r²SCAN gives a gallium atom occupying a zirconium lattice site (Ga_{Zr}) in m-ZrO2 (remark: this charge state isn't settled) a distance between Ga and its nearest neighbor O in the -2 charge state of 1.95 angstrom and a magnitude of the Ga displacement from its lattice site for defect charge -2 of 0.19 angstrom.